1. alpha-quartz silicon dioxide, Cu substituting for Si (CuSi), q = 0, S = 3/2, approximately C2 symmetry: PBEsol on HSE06 geometries total spin-up minus spin-down population of the Cu atoms 1.08 electrons, total spin-up minus spin-down population of the O atoms 1.88 electrons, total spin-up minus spin-down population of the Si atoms 0.04 electrons
2. HfZrO4 [Pc], Cu on Hf's site, polar orthorhombic phase, Hf and Zr in alternate (001) planes, charge +1, spin 2, about C1 symmetry: r2SCAN on HSE06 geometries (remark: this charge is never the stable one; a lower, rearranged state exists) total spin-up minus spin-down population of the Cu atoms 0.97 electrons, total spin-up minus spin-down population of the Hf atoms -0.03 electrons, total spin-up minus spin-down population of the O atoms 3.09 electrons, total spin-up minus spin-down population of the Zr atoms -0.03 electrons